Computed values

DD-PBE0 on r2SCAN geometries predicts that barium interstitial in methylated silica glass (SiCOH) with two methyls per three silicon atoms (charge +1, Fermi level at mid-gap, mean over cells' lowest sites) (remark: not checked against measurements; the glass is a bond-switching model) has a dissolution energy with respect to a free Ba atom of -2.77 eV.

RPBE on rescaled r2SCAN geometries predicts that Cl at a vacancy trap on the Ni sublattice of orthorhombic nickel silicide (NiSi) (Pnma, orthorhombic) (Cl next to 5 Ni and 1 Si, one Si atom moved from its own site to a site of Ni, including the vacancy's formation, Cl taken from HCl with release of H2, removed Ni referred to the pure element) (remark: not checked against measurements) has a solution energy E_sol excluding zero-point energy of 5.64 eV and a heat of solution with the ZPE correction calculated in r2SCAN of 5.63 eV.

RPBE on rescaled r2SCAN geometries predicts that B at a vacancy trap on the Al sublattice of tetragonal Ti-Al compound TiAl (P4/mmm, tetragonal) (B next to 8 Ti and 4 Al, including the vacancy's formation, B taken from α-rhombohedral B, removed Al referred to the pure element) (remark: not checked against measurements; run without spin, though r2SCAN would give the crystal moments) has a solution energy E_sol excluding zero-point energy of 1.74 eV.

PBEsol on r2SCAN geometries predicts that an Rh atom inserted into amorphous HfO2 (charge +1, Fermi level at mid-gap, mean over cells' lowest sites) (remark: not checked against measurements; a learned potential made the glass; the glass settled further in some cells) has a heat of solution relative to bulk Rh of 1.73 eV and a dissolution energy with respect to a free Rh atom of -4.95 eV.

PBE0-D3(BJ) on r2SCAN+rVV10 geometries gives one H2O molecule in hydrogenated amorphous silicon carbonitride (a-SiCN:H, 21 at.% H, Si46N32C26H28 cell) (at one cell's lowest site, centred 2.14 Å from the nearest atom of the undisturbed glass, closest contact H to N 2.00 Å) (remark: not checked against measurements; the glass is a bond-switching model; for the intact gas, which may also react with the glass) a dissolution energy (referenced to the free gas, negative if favorable) of -0.70 eV.

HSE06 on r2SCAN geometries gives an Mo atom inserted into amorphous Ta2O5 (charge +5, Fermi level at mid-gap, mean over cells' lowest sites) (remark: not checked against measurements; a learned potential made the glass) a dissolution energy with respect to a free Mo atom of -8.07 eV.

PBE0-D3(BJ) on r2SCAN+rVV10 geometries gives one H2O molecule in a-Zr2Al2O7 (at one cell's lowest site, centred 1.93 Å from the nearest atom of the undisturbed glass, closest contact H to O 1.76 Å) (remark: not checked against measurements; a learned potential made the glass; for the intact gas, which may also react with the glass) a dissolution energy (referenced to the free gas, negative if favorable) of 0.04 eV.

optB86b-vdW on r2SCAN geometries predicts that ruthenium incorporated on the nitrogen sublattice in cubic tungsten nitride (WN) (Pm-3m, cubic) (rich limits set by the pure elements or spontaneous vacancies, ignoring other compounds) (remark: not checked against measurements) has a dissolution energy of Ru from bulk Ru (W-rich) of 1.82 eV and a dissolution energy of Ru from bulk Ru (N-rich) of 2.91 eV.

RPBE on r2SCAN geometries gives platinum incorporated on the aluminum sublattice in cubic Ni-Al compound NiAl (Pm-3m, cubic) (rich limits set by the pure elements or spontaneous vacancies, ignoring other compounds) (remark: not checked against measurements) a dissolution energy of Pt from bulk Pt (Ni-rich) of -0.63 eV and a dissolution energy of Pt from bulk Pt (Al-rich) of 0.41 eV.

r2SCAN predicts that an extra Bi atom in amorphous TaN (relaxed from the largest voids, mean over sites) (remark: not checked against measurements; a learned potential made the glass) has a heat of solution relative to bulk Bi of 2.44 eV.

r2SCAN predicts that an Cu atom inserted into amorphous Nb2O5 (charge +2, Fermi level at mid-gap, mean over cells' lowest sites) (remark: not checked against measurements; a learned potential made the glass; the glass settled further in some cells) has a heat of solution relative to bulk Cu of -0.68 eV and a dissolution energy with respect to a free Cu atom of -4.58 eV.

r2SCAN on r2SCAN+rVV10 geometries predicts that one N2 molecule in a-HfSiO4 (at one cell's lowest site, centred 2.74 Å from the nearest atom of the undisturbed glass, closest contact N to O 2.69 Å) (remark: not checked against measurements; a learned potential made the glass) has a dissolution energy (referenced to the free gas, negative if favorable) of 0.25 eV.

rev-vdW-DF2 on r2SCAN+rVV10 geometries gives one H2 molecule in OSG (SiCOH) with a Si-CH2-Si to Si-O-Si ratio of 1:3 (Si32C16O48H32 cell) (at one cell's lowest site, centred 2.91 Å from the nearest atom of the undisturbed glass, closest contact H to H 2.79 Å) (remark: not checked against measurements; the glass is a bond-switching model) a dissolution energy (referenced to the free gas, negative if favorable) of -0.15 eV.

r2SCAN gives O at a vacancy trap on the Ti sublattice of orthorhombic titanium silicide (TiSi) (Pnma, orthorhombic) (O next to 1 Si and 2 Ti, including the vacancy's formation, O taken from O2 gas, removed Ti referred to the pure element) (remark: not checked against measurements) a solution energy E_sol excluding zero-point energy of 1.10 eV and a heat of solution with zero-point correction of 1.12 eV.

RPBE on r2SCAN geometries predicts that interstitial Ag in TiN (Fm-3m) (remark: not checked against measurements) has a heat of solution of Ag from bulk silver of 11.96 eV.

PBEsol on r2SCAN geometries predicts that an extra Au atom in amorphous TaN (relaxed from the largest voids, mean over sites) (remark: not checked against measurements; a learned potential made the glass) has a heat of solution relative to bulk Au of 0.45 eV.

r2SCAN+rVV10 on rescaled r2SCAN geometries gives fluorine at an interstitial site in cubic Rh (Fm-3m, cubic) (most stable site, F next to 4 Rh, F taken from HF with release of H2) (remark: not checked against measurements) a solution energy E_sol excluding zero-point energy of 5.24 eV and a heat of solution with the ZPE correction calculated in r2SCAN of 5.21 eV.

PBEsol on r2SCAN geometries predicts that molybdenum at an interstitial site in hexagonal titanium silicide (Ti5Si3) (P6_3/mcm, hexagonal) (remark: not checked against measurements; a lower, disordered structure isn't counted; it pushes an atom of Si off its site) has a heat of solution of Mo from bulk molybdenum of 2.57 eV.

RPBE on r2SCAN geometries predicts that lithium at an interstitial site in cubic zirconium nitride (ZrN) (Fm-3m, cubic) (remark: not checked against measurements) has a heat of solution of Li from bulk lithium of 4.06 eV.

r2SCAN+rVV10 on rescaled r2SCAN geometries predicts that the bound vacancy–nitrogen pair in cubic Cu (Fm-3m, cubic) (N next to 5 Cu, including the vacancy's formation, N taken from NH3 with release of H2) (remark: not checked against measurements) has a solution energy E_sol excluding zero-point energy of 3.76 eV and a heat of solution with the ZPE correction calculated in r2SCAN of 3.33 eV.

PBEsol on r2SCAN geometries predicts that an extra In atom in amorphous SiO2 with one OH group to six Si (charge +3, Fermi level at mid-gap, mean over cells' lowest sites) (remark: not checked against measurements; the glass is a bond-switching model; the glass settled further in some cells) has a heat of solution relative to bulk In of 5.87 eV and a dissolution energy with respect to a free In atom of 3.15 eV.

r2SCAN+rVV10 on r2SCAN geometries predicts that an Cu atom inserted into amorphous MgSiO3 (charge +2, Fermi level at mid-gap, mean over cells' lowest sites) (remark: not checked against measurements; a learned potential made the glass; the glass settled further in some cells) has a heat of solution relative to bulk Cu of 2.57 eV and a dissolution energy with respect to a free Cu atom of -1.56 eV.

DD-PBE0 on r2SCAN geometries gives an extra Zn atom in amorphous sp²-bonded BN (charge 0, mean over cells' lowest sites) (remark: not checked against measurements; the glass is a bond-switching model; the glass settled further in some cells) a dissolution energy with respect to a free Zn atom of -1.40 eV.

r2SCAN+rVV10 on rescaled r2SCAN geometries predicts that B at a vacancy trap on the Ti sublattice of orthorhombic titanium silicide (TiSi2) (Fddd, orthorhombic) (B next to 4 Si and 2 Ti, including the vacancy's formation, B taken from α-rhombohedral B, removed Ti referred to the pure element) (remark: not checked against measurements) has a solution energy E_sol excluding zero-point energy of 4.55 eV.